Computed values

[DFT-PBEsol] Rb2MoCl4Br2 (I4/mmm): average volume per atom = 28.5 Å^3/atom
[DFT-r2SCAN] Ga5NPAs3 (Imm2): average volume per atom = 19.5 Å^3/atom
[EAM (force field)] Ta2Co3 (Fdd2) (remark: doubtful: it relaxed to a cell whose proportions differ from the given one's by over 8%): average volume per atom = 13.4 Å^3/atom
[DFT-PBEsol] WPt3 (P63/mmc): average volume per atom = 15.1 Å^3/atom
[DFT-r2SCAN] V12Co3Pd (Fm-3): average volume per atom = 12.7 Å^3/atom
[PET-OMat-S (machine-learned potential)] Hf4CN (I41md): average volume per atom = 15.9 Å^3/atom
[DFT-HSE06] In3Al2P3Sb2 (Cm): average volume per atom = 26.7 Å^3/atom
[DFT-PBEsol] MgBe3Ge4P8 (C2): average volume per atom = 18.4 Å^3/atom
[PET-OMat-S (machine-learned potential)] Ni5In (Cmmm): average volume per atom = 12.2 Å^3/atom
[DFT-HSE06] MgCuP (P63mc): average volume per atom = 15.1 Å^3/atom
[DFT-PBEsol] Ba2Ag2HfS5 (P-1): average volume per atom = 22.9 Å^3/atom
[DFT-HSE06] Mn9SiGe2 (P-3m1) (remark: doubtful: the cell isn't fully relaxed): average volume per atom = 16.4 Å^3/atom